First-principles data

Within r²SCAN, cleavage fracture on a (001) plane decorated with C_Si substitutional defects in molybdenum disilicide (space group No. 139) (C11b structure, 2.44 C per nm² or 1 per 4 primitive cells of the plane, charge-neutral cell, cleaved between atomic planes 1.33 Å apart, Si-terminated on both sides) (remark: not checked against measurements) is found to have a W_sep(with C) − W_sep(pure) per C atom for rigid cleavage of -1.94 eV, a maximum traction under rigid separation of 31.1 GPa and a relative change in maximum cleavage stress compared with the pristine crystal of -12.1 %.